{"formula": "Ga3PAsSb", "sg": "Imm2", "xc": "LDA", "E_form [eV/atom]": -0.24}
{"formula": "Ta3V2 intermetallic", "sg": "No. 139", "xc": "LDA", "V/N [Å3/atom]": 15.4}